Computed values

* AgTa2F12 (P-1), (101) surface, ending in 2 F over F: r²SCAN+rVV10 magnetization integrated within the sphere around each topmost Ag atom 0.61 Bohr magnetons
* Au₂EuSi₂ (001) surface (I4/mmm), top layer half a plane of Eu, then Si: r2SCAN meta-GGA workfunction 2.80 eV